Simulation summary

crystal; case; theory; remark; result
HNMe2 adsorbed on bare Ni(111); coverage 1.20 per nm², intact; r2SCAN+rVV10; -; "net Bader charge of the adsorbate 0.08 e; ΔWF on adsorption -1.23 eV; adsorbate magnetic moment, Hirshfeld spin analysis, magnitude 0.03 μB"
Rh(C2H4)2(acac) adsorbed on Rh(111) precovered with 23.5 B per nm²; 1.57 nm² cell, acac: acetylacetonate; rev-vdW-DF2; "an adsorbed state may be short-lived; the layer has a lower arrangement that the search missed; the search may have missed a lower arrangement of the layer"; "net Bader charge of the adsorbate 0.09 e; adsorption-induced work function shift Δφ -1.19 eV; top harmonic vibrational frequency of the adsorbed species 3135 cm^-1"
TiI₂* on Si-terminated TiSi(210) (cell axes b < c < a); -; rev-vdW-DF2; -; "net Bader charge of the adsorbate 0.07 e; work function change upon adsorption at one adsorbate per 0.97 nm² -0.03 eV; top harmonic vibrational frequency of the adsorbed species 279 cm^-1"
MeCp adsorbed on Ir(111); -; rev-vdW-DF2; -; "net Bader charge of the adsorbate -0.06 e; work function change upon adsorption at one adsorbate per 1.03 nm² -1.22 eV; top harmonic vibrational frequency of the adsorbed species 3095 cm^-1"
Mo(C2H4)I3 adsorbed on Mo(110); -; rev-vdW-DF2; some starts fell apart, so it may be short-lived; "net Bader charge of the adsorbate -1.62 e; work function change upon adsorption at one adsorbate per 1.12 nm² -0.88 eV; top harmonic vibrational frequency of the adsorbed species 2980 cm^-1"
Cu(dmap)2 adsorbed on Al-terminated θ-CuAl2(001) precovered with 3.8 CH3 per nm²; 1.83 nm² cell, dmap: 1-dimethylamino-2-propoxide; rev-vdW-DF2; "the surface itself rearranges; the layer rearranges into a higher form than its reference, and a lower one may exist; the search may have missed a lower arrangement of the layer"; "net Bader charge of the adsorbate -2.34 e; adsorption-induced work function shift Δφ -1.34 eV; top harmonic vibrational frequency of the adsorbed species 3055 cm^-1"
acetylacetone (enol) adsorbed on θ-TaN(0001), with a full layer of NH in the places of the next N; non-dissociative adsorption, θ = 1.12 nm⁻²; r2SCAN+rVV10; an idealized termination; "net Bader charge of the adsorbate -0.03 e; ΔWF on adsorption 0.02 eV"
CCN on Al/Ir-terminated IrAl(110); -; rev-vdW-DF2; -; "net Bader charge of the adsorbate -1.02 e; work function change upon adsorption at one adsorbate per 1.02 nm² 0.92 eV; top harmonic vibrational frequency of the adsorbed species 2119 cm^-1"
Sn(NMe2)4 adsorbed on Ru(0001), with a full layer of H in fcc hollows; non-dissociative adsorption, θ = 0.99 nm⁻²; r2SCAN+rVV10; at best metastable, as a reacted form is lower in r2SCAN+rVV10; "net Bader charge of the adsorbate 0.10 e; ΔWF on adsorption -1.05 eV"
CF₂ on a-SiO₂ with 4.1 F per nm²; non-dissociative adsorption, θ = 0.69 nm⁻²; r2SCAN+rVV10; "one small patch, and a learned potential made the glass; the surface is metastable, as it has a lower form; at best metastable, as a reacted form is lower in r2SCAN+rVV10"; "net Bader charge of the adsorbate 0.01 e; vacuum level shift upon adsorption -0.07 eV"
(3-aminopropyl)triethoxysilane adsorbed on W(110), with half a layer of O in threefold hollows (2×1); non-dissociative adsorption, θ = 0.59 nm⁻²; r2SCAN+rVV10; -; "net Bader charge of the adsorbate 0.14 e; ΔWF on adsorption -0.83 eV"
GaCl3 adsorbed on bare Ge(100), with buckled dimers (p(2×2)); coverage 0.78 per nm², intact; r2SCAN+rVV10; -; "net Bader charge of the adsorbate -0.55 e; vacuum level shift upon adsorption 0.51 eV"
CpH adsorbed on bare NiAl(110); non-dissociative adsorption, θ = 1.08 nm⁻²; r2SCAN+rVV10; -; "net Bader charge of the adsorbate -0.74 e; ΔWF on adsorption -1.05 eV"
CCCC(ads) on Al₃Ti(110) with Al termination; -; rev-vdW-DF2; -; "net Bader charge of the adsorbate -4.61 e; work function change upon adsorption at one adsorbate per 1.4 nm² 0.01 eV; top harmonic vibrational frequency of the adsorbed species 1201 cm^-1"
OH adsorbed at the fluorinated (0001) face of α-Al₂O₃, 15.3 bridging F per square nanometre; non-dissociative adsorption, θ = 0.73 nm⁻²; r2SCAN+rVV10; -; "net Bader charge of the adsorbate 0.00 e; vacuum level shift upon adsorption 0.31 eV; adsorbate magnetic moment, Hirshfeld spin analysis, magnitude 0.98 μB"
acetylacetone in its enol form on bare Ta(110); non-dissociative adsorption, θ = 0.81 nm⁻²; r2SCAN+rVV10; -; "net Bader charge of the adsorbate -1.93 e; ΔWF on adsorption -1.06 eV"